According to HSE06, a Si atom (bonded to 3 O at 1.60 to 1.62 Å and 1 N at 1.72 Å; 0.9 Å into the amorphous SiO2 from the interface) in a stack of nitrogen-containing SiO2 on the (110) surface of silicon (remark: one small model of the interface) has an IAO partial charge on Si in the ground state of 1.72 e.